Computed values

α-cristobalite SiO2(101) at a hydroxyl coverage of 4.9 nm⁻² (one OH per silanol Si), reaction O-SiMe(OMe)2* + H2O → O-SiMe(OH)(OMe)* + MeOH (co-reactant's ligand exchange; following O-H* + SiMe(OMe)3 → O-SiMe(OMe)2* + MeOH; the grafted Si is bonded to one O of the surface), 1.63 nm² cell
functional: transition-state theory on HSE06-D3(BJ)//r²SCAN+rVV10 with a CCSD(T) cluster correction
remark: r2SCAN+rVV10 missed its lab check on barriers; a higher saddle may lie on the way
log10 of the reaction rate per free site (s⁻¹) from the gas phase at 1 Torr and 100 °C: -9.2
log10 of the reaction rate per free site (s⁻¹) from the gas phase at 1 Torr and 200 °C: -7.2
log10 of the reaction rate per free site (s⁻¹) from the gas phase at 1 Torr and 300 °C: -5.9
log10 of the reaction rate per free site (s⁻¹) from the gas phase at 1 Torr and 400 °C: -5.0
log_10 k(100 °C) for barrier crossing by the adsorbed reactant (k in s⁻¹): -6.6
log_10 k(200 °C) for barrier crossing by the adsorbed reactant (k in s⁻¹): -2.9

non-crystalline SiC hydrogenated to 42 at.% H (cell formula Si40C44H60), reaction Si-CH3 + H2S → Si-SH + CH4 of one molecule with one Si-CH3 bond, at one 1.88 Å bond picked as typical, with the attacked Si bonded to 4 C, and the leaving C to 3 H and 1 Si at angles of 106°, 108° and 120° to the bond
functional: r²SCAN+rVV10
remark: not checked against measurements; the glass is a bond-switching model
relative energy ΔE of the reactant complex (free gas + empty glass = 0): 0.45 eV